Calculated properties

Compound	Symmetry	Case	Method	Result	experiment
Al3AgBa	I4mm	-	optB88-vdW	cell volume per atom 23.6 Å³ per atom	-
MgS	P63mc	-	DFT-r2SCAN	lowest zone-center optical phonon frequency (negative if imaginary) 18.54 1/cm; average electronic part of the relative permittivity 3.761; mean long-wavelength refractive index 1.939; optical birefringence (extraordinary minus ordinary) 0.002	MgS (Fm-3m): refractive index = 2.268 (at 589 nm, 298 K); MgS (rock-salt, Fm-3m): electronic permittivity = 5.11
Ba2Zn2AsSbF2	P4mm	-1.5% uniaxial strain along [100]	DFT (LDA)	calculated E_g 0.00 eV	-
TaW4	R-3m	+1% biaxial strain in the (11-20) plane	EAM (force field)	lowest zone-center optical phonon frequency (negative if imaginary) 134.8 1/cm	-